zinc metagermanate ilmenite, Sn-on-Zn substitution, 1 in 8
functional: PET-MAD-S 1.6 (machine-learned potential)
substitutional energy: 2.7 eV

Tl2PbZrSe4 (space group #15), Hf-on-Zr substitution, 1 in 4
functional: MACE-MPA-0 (machine-learned potential)
substitutional energy: 0.0 eV

Rb2TeBr6 (space group I4/m), I substituting for Br (1-fold site), 1 in 24
functional: PET-OMat-S (machine-learned potential)
substitutional energy: 0.5 eV

D88 Zr5Si3, Ca-on-Zr substitution (15-fold site), 1 in 20
functional: HSE
substitutional energy: 1.6 eV

Sc3Zn2In (space group #123), W-on-Sc substitution (8-fold site), 1 in 12
functional: mBEEF
remark: doubtful: it includes the strain energy of another functional's geometry
substitutional energy: 2.4 eV

MoSi2-type Au2Al, Ni-on-Al substitution, 1 in 9
functional: GGA-PBEsol
substitutional energy: 1.2 eV

Sn3SeTe2 (space group #164), Cl-on-Se substitution, 1 in 4
functional: GGA-PBEsol
remark: doubtful
substitutional energy: 0.2 eV

Sc4SiAsS2 (space group P2/m), Al substituting for Si, 1 in 4
functional: MACE-MPA-0 (machine-learned potential)
substitutional energy: 1.5 eV

YRh3B2 (space group #191), N-on-B substitution, 1 in 12
functional: HSE
substitutional energy: 2.8 eV

Al8PAs6Sb (space group #25), Sn-on-P substitution, 1 in 4
functional: MACE-MPA-0 (machine-learned potential)
substitutional energy: 1.9 eV

Ca2Ni3GaSi4 (space group #115), Hf-on-Ca substitution, 1 in 8
functional: PET-MAD-S 1.6 (machine-learned potential)
substitutional energy: -0.2 eV

Zr5TaN6 (space group Pm), S substituting for N (next to 1 Ta and 5 Zr), 1 in 12
functional: GGA-PBEsol
substitutional energy: 2.5 eV

EuAu5 (space group #191), Sr-on-Eu substitution, 1 in 6
functional: GGA-PBEsol
substitutional energy: 0.0 eV

CdGa2O4 (space group Ama2), N substituting for O (site 1 of 3), 1 in 24
functional: LDA
remark: doubtful: it includes the strain energy of another functional's geometry
substitutional energy: 4.7 eV

TeO2 (space group C2/c), Bi substituting for Te, 1 in 8
functional: r2SCAN+rVV10
substitutional energy: 0.7 eV

V3Mo3B4 (space group #5), Ti-on-vanadium substitution (6-fold site), 1 in 9
functional: LDA
remark: doubtful: it includes the strain energy of another functional's geometry
substitutional energy: -0.4 eV